DFT results

[G0W0 from r²SCAN] lithium zinc silicate (Pc, No. 7), gap: G0W0, wavelength: 589, thickness: 500: computed G0W0 band gap to which the spectrum is shifted = 7.28 eV